Calculated properties

amorphous form of InGaZnO4, O atom (neighbours Ga at 1.81 Å (which has 4 O), In at 2.07 Å (5 O), In at 2.11 Å (5 O); 3.23 Å from the defect) at an O vacancy (charge +1; the missing O was bonded to 2 In and 1 Ga; nearest metals In at 1.9 Å, In at 2.0 Å, Ga at 2.6 Å, Ga at 2.7 Å and In at 3.5 Å) | DFT (r2SCAN) (remark: not checked against measurements; a learned potential made the glass) | one-third of the trace of the ¹⁷O hyperfine tensor -34.0 MHz | ¹⁷O hyperfine principal value (smallest in magnitude) -23.1 MHz | principal value of A(¹⁷O) with the second-largest magnitude -23.3 MHz | largest-magnitude principal component of the oxygen-17 hyperfine interaction -55.5 MHz